Computed values

1. monoclinic CsF8RbSb2 in No. 5: HSE06+BSE binding energy of the lowest direct exciton 1.668 eV, energy of the lowest bright exciton 4.011 eV, refractive index at 589 nm with excitons 1.702